DFT results

At the DD-r2SCAN level, a substitutional sodium impurity at the hafnium site (NaHf) in monoclinic hafnium oxide (total magnetic moment 1 μB for q = -2 and 0 μB for q = -3) (remark: one charge is never the lowest (negative U); such values missed their lab check) shows a Franck–Condon shift dFC in charge state -2, from the geometry of charge state -3 of 1.27 eV, a Huang-Rhys parameter for charge state -2, from the relaxed geometry of charge state -3 of 37, an effective vibrational energy ħΩ of the charge -2 state along the -2/-3 configuration coordinate of 29 meV, a Franck–Condon shift dFC in charge state -3, from the geometry of charge state -2 of 1.71 eV, a Huang-Rhys parameter for charge state -3, from the relaxed geometry of charge state -2 of 50 and an effective vibrational energy ħΩ of the charge -3 state along the -2/-3 configuration coordinate of 31 meV.